Simulation summary

LDA (VWN) predicts that LaPdSn (P-62m) (+4.5% uniaxial strain along [11-20]) has a theoretical bandgap energy of 0.00 eV.

DFT-PBEsol gives Pt3GeSi2 (Cm) (remark: doubtful: it relaxed to a cell whose proportions differ from the given one's by over 8%) a lowest zone-center optical phonon frequency (negative if imaginary) of 65.73 cm^-1.

DD-RSH-CAM gives silver aluminum sulfide (No. 156) (+0.75% isotropic strain within the (11-20) plane) a theoretical bandgap energy of 3.02 eV. Experimentally, unstrained AgAlS2 (chalcopyrite, I-42d) has a band gap of 3.13 eV.

hybrid DFT (HSE06) gives HfS (F-43m) (remark: doubtful: it includes the strain energy of another functional's geometry) a ΔE (vs. P-6m2 phase) of 890.4 meV per atom.

DFT-PBEsol gives Cu2ZnSiSSe3 (No. 8) a bulk modulus K of 78 GPa.

DFT-PBEsol predicts that HfTa2W3C6 (No. 99) has a formation energy from the elements of -0.31 eV/atom.

DFT (r2SCAN) predicts that KAlSeTe (No. 24) (ε_[010] = +2.4%, uniaxial) (remark: without LO-TO splitting) has an ω_max(Γ) of 374 cm^-1.

DFT-PBEsol gives Sr2V2O7 (C2/m) an average high-frequency dielectric constant of 3.533 and an isotropically averaged refractive index n(λ → ∞) of 1.880.

SevenNet-l3i5 (machine-learned potential) predicts that MgHg4O5 (I4/m) (on the lattice of MgCd4O5) has a lowest zone-center optical phonon frequency (negative if imaginary) of -92.69 cm^-1.

WC predicts that Hf2Ti2GeSi (No. 99) has a DOS within ~0.2 eV of EF of 0.824 states/eV per atom.

DFT (r2SCAN) predicts that La2CuAl3 (No. 8) has a formation energy from the elements of -0.45 eV/atom.

hybrid DFT (HSE06) predicts that Y3Ag3ZrTe8 (No. 166) (remark: doubtful: it includes the strain energy of another functional's geometry) has a formation energy from the elements of -1.05 eV/atom.

DFT-PBEsol predicts that potassium hexabromohafnate (No. 12) has an average high-frequency dielectric constant of 3.482 and an isotropically averaged refractive index n(λ → ∞) of 1.866.

hybrid DFT (HSE06) predicts that AuLiCuPSe4 (No. 82) (ε_[001] = +1.5%, uniaxial) has a mean lateral strain ε_lat of -0.530 %.

DFT (LDA) predicts that Sc2Sn (P63/mmc) has an average volume per atom of 21.2 Å^3/atom.

r²SCAN+rVV10 predicts that ZnSn4SeTe4 (No. 107) has an average volume per atom of 29.2 Å^3/atom.

DFT-PBEsol predicts that Hg3STe2 (No. 186) has a formation energy from the elements of -0.12 eV/atom.

DFT (r2SCAN) gives CsLuO2 (P63/mmc) (remark: without LO-TO splitting) an ω_max(Γ) of 485 cm^-1.

rVV10 predicts that Sc6YBiO12 (No. 148) has a hole effective mass (harmonic mean over directions) of 1.957 mₑ.

PBEsol+D3(BJ) predicts that BaSrTe2 (No. 160) has a hole effective mass (harmonic mean over directions) of 0.311 mₑ, a GH of 18.45 GPa, an E_Hill of 47.88 GPa, a C11 of 55.74 GPa and a C12 of 30.80 GPa.

hybrid DFT (HSE06) predicts that TiCoCuAl (No. 47) has a DOS within ~0.2 eV of EF of 0.472 states/eV per atom and an average vF of 4.692 10⁵ m/s.

DFT (r2SCAN) gives Mg2Bi2S4IBr (No. 8) a low-frequency dielectric constant of 22.9.

hybrid DFT (HSE06) gives Cs2BiF6 (P-3m1) a formation energy from the elements of -2.46 eV/atom.

DFT-PBEsol predicts that SrPb5Te6 (C2/m) (on the lattice of SrSn5Te6) has a theoretical min. direct gap of 0.914 eV.

PET-MAD-S 1.6 (machine-learned potential) predicts that Sn5S3Se2 (No. 166) has an average volume per atom of 25.8 Å^3/atom.

DFT (LDA) predicts that dinickel boride (No. 140) (remark: without LO-TO splitting) has an ω_max(Γ) of 509 cm^-1.

DFT (r2SCAN) gives cesium tellurate (No. 139) an average volume per atom of 18.2 Å^3/atom.

DFT (r2SCAN) gives Sr4P2ClBr (P2/m) a length of lattice vector a of 7.692 Å, a unit-cell parameter b of 4.448 Å, a c-axis length of 7.704 Å, a mass density of 3.527 g/cm³, an average nearest-neighbor distance of 3.069 Å and a ∠(a, c) of the conventional cell of 109.5 deg.

DFT-PBEsol predicts that SrAuNiZn (No. 160) has a lowest zone-center optical phonon frequency (negative if imaginary) of 41.26 cm^-1.

MS1 gives Ca2Cu3 (No. 164) a formation energy from the elements of -0.08 eV/atom.

hybrid DFT (HSE06) gives CdZn3SeTe3 (No. 25) a theoretical min. direct gap of 1.894 eV.

PBEsol0 predicts that Mg2CdZn2Se5 (No. 160) (at the lattice parameters of Mg2CdZn2S5) has a theoretical bandgap energy of 3.37 eV.